Computed values

## Ti interstitial in a-Mo2C, geometry-optimized from the largest cavities, site average
DFT-r2SCAN results
remark: not checked against measurements; a learned potential made the glass
solution energy with bulk titanium as the reference state: -0.10 eV

## quartz-type GeO2, Si_i center, μ_i = μ_i(pure element) for every species
DFT-HSE06 results
remark: a lower state may be missing; the guest may have taken a host atom's site; not checked against measurements
formation energy ΔE_f with the Fermi level at the center of the bandgap: -1.96 eV
ΔE_f(q = +3) with the Fermi energy at the VBM: -8.94 eV

## an In dangling bond (backed by two P and one O) near the interface of Al2O3 on In-terminated InP(001), 0.4 Å into the InP from interface 2, the lower cation-terminated (001) face of InP against Al2O3, total charge +1, reaction: In-H + H in a bond of the channel → bare In + H2
r2SCAN + harmonic transition-state theory results
remark: one path at one site in one model; the bonds that change differ from those named; the reactants have a lower arrangement; only H's modes are counted; no tunnelling; not checked against measurements
factor by which the forward reaction is faster with hydrogen than with deuterium at 125 °C: 2.9
factor by which the forward reaction is faster with hydrogen than with deuterium at 400 °C: 2.0

## transition state of the gas-phase ligand metathesis of Ti(CH3)Cl3 with AlH(CH3)2 yielding TiHCl3 and Al(CH3)3, step 1 of the 2-step path with 2S+1 = 1
ωB97X-D3(BJ) results
scissile Ti–C bond distance: 2.12 Å
Ti-C Mayer bond order (bond broken by the reaction): 1.04
scissile Al–H bond distance: 1.68 Å
Al-H Mayer bond order (bond broken by the reaction): 0.43
r(Ti–H) for the bond made in the reaction: 1.77 Å
Mayer bond order of the Ti–H bond formed in the reaction: 0.49

## Ge4S3Se (P-1, triclinic), Pd_Ge center, ordered alloy, Wyckoff site 2i with 2 S and 1 Se neighbors at an average distance of 2.48 Å, chemical potentials of the pure elements
r2SCAN+rVV10 with HSE06 band edges results
remark: not checked against measurements
formation energy ΔE_f with the Fermi level at the center of the bandgap: 0.39 eV
most stable charge state with the Fermi level at midgap: -1 e

## gas-phase formation of WO2(SiHCl2)Cl and HCl from WO2Cl2 and SiH2Cl2 by silylation
transition-state theory with Eckart tunneling on ωB97M-V//ωB97X-D3(BJ) results
remark: not checked against measurements
high-pressure-limit log₁₀(reaction efficiency per collision) at 100 °C: -30.1
high-pressure-limit log₁₀(reaction efficiency per collision) at 200 °C: -24.9
high-pressure-limit log₁₀(reaction efficiency per collision) at 300 °C: -21.5
high-pressure-limit log₁₀(reaction efficiency per collision) at 400 °C: -19.0

## gas-phase dissociation BMe3(SMe2) → BMe2(SMe2) + CH3
B2GP-PLYP-D3(BJ)//ωB97X-D3(BJ) results
remark: not checked against measurements
bond dissociation energy D_0: 3.71 eV

## Al3Ni2 (P-3m1, trigonal), Br trapped at a vacancy of Al, symmetry-distinct Al site of lowest energy, 5 Br–Ni and 3 Br–Al contacts, vacancy creation included, Br via conversion of HBr to H2, elemental Al reservoir
r2SCAN+rVV10 on rescaled r2SCAN geometries results
remark: not checked against measurements
solution energy E_sol excluding zero-point energy: 3.58 eV
ZPE-corrected solution energy (ZPE from r2SCAN): 3.57 eV

## W_Si substitutional defect at the coincidence-site interface of tetragonal-phase MoSi2(110) and Ti-terminated TiN(111), area per solute 0.71 nm², supercell with 4:9 surface cells, rotation angle 0.1°, in-plane strains in TiN of 0.9% and 0.6%
RPBE results
remark: the same calculation in r2SCAN missed its lab check; an idealized interface, with no sites tried inside the TiN; the conductor would break within itself first
ΔW_sep per solute atom (Rice-Wang), solute on the TiN fracture surface, negative for embrittlement: 2.10 eV

## gaseous TaH, name: tantalum monohydride
binary-encounter-Bethe (BEB) theory on G0W0 levels//ωB97X-D3(BJ) results
remark: not checked against measurements; a ground state's spin is unsure
total ionization cross section at an incident electron energy of 50 eV: 8.09 Å²
total ionization cross section at an incident electron energy of 70 eV: 7.79 Å²
total ionization cross section at an incident electron energy of 100 eV: 7.07 Å²
total ionization cross section at an incident electron energy of 200 eV: 5.18 Å²
total ionization cross section at an incident electron energy of 500 eV: 2.88 Å²
total ionization cross section at an incident electron energy of 1000 eV: 1.71 Å²

## additional Ir atom in carbon-doped oxide (SiCOH) with one methyl per Si atom, in charge state +1, mean value across supercells
DD-PBE0 on r2SCAN geometries results
remark: not checked against measurements; the glass is a bond-switching model; a saddle is unconfirmed; a lower path may be missing
ΔE‡ for 10 Å migration from the lowest-energy site: 2.76 eV

## O-site vacancy in amorphous quaternary In–Al–Zn–O, In:Al:Zn = 3:1:2, n = 24 electron-trap sites, E_F = E_CBM
HISS results
remark: a learned potential made the glass; not checked against measurements
fraction of sites with thermodynamically stable charge state 0: 54 %
fraction of sites with thermodynamically stable charge state +2: 46 %